Simulation summary

AgAlSeS [Cc, monoclinic], V<sub>Se</sub> defect by r2SCAN with HSE06 band edges => unpaired-electron count n<sub>unp</sub> at a net charge of +2 0.00, unpaired-electron count n<sub>unp</sub> at a net charge of 0 0.00, unpaired-electron count n<sub>unp</sub> at a net charge of -1 1
Sr2Ta2O7 [Cmcm], (100) surface, ending in Sr2Ta2O7 over Sr2Ta2O7 by DFT (r2SCAN) => specific surface energy 1.27 J/m^2